crystal; symmetry; system; method; remark; result
tetragonal Sr3Sc2O6; I4/mmm; +2.4% biaxial strain in the (001) plane; r2SCAN meta-GGA; -; static dielectric constant 41.3
cubic NaCdP; F-43m; -; r²SCAN+D3(BJ); -; formation energy -0.42 eV/atom
rhombohedral SbP3; R32; on the lattice of AsP3; DFT (PBEsol); -; "density of states within about 0.2 eV of the Fermi level 0.447 states/eV per atom; mean Fermi velocity 5.970 10⁵ m/s"
BaHfP2O8; P-3m1; -; HSE06 hybrid DFT; -; calculated band gap 6.21 eV
trigonal Pt5Se6Te4; P3m1; -; r²SCAN+D3(BJ); -; "lattice constant a 3.876 Å; lattice constant c 25.43 Å; density 9.835 g/cm³; mean distance to the nearest neighbour 2.586 Å; shortest distance from Se to its first shell of neighbours 2.552 Å; longest distance from Se to its first shell of neighbours 2.575 Å"
cubic RuCu2Al; F-43m; -; DFT-LDA; without LO-TO splitting; highest zone-center phonon 330 cm-1
rhombohedral MgLa2SnO6; R-3; +0.8% uniaxial strain along [0001]; HISS; -; "calculated smallest direct gap 7.323 eV; energy relative to the unstrained cell 0.602 meV/atom; uniaxial stress, positive in tension 1.863 GPa"
TaNi6Cd; P4/mmm; -; HSE06 hybrid DFT; doubtful: it includes the strain energy of another functional's geometry; formation energy -0.11 eV/atom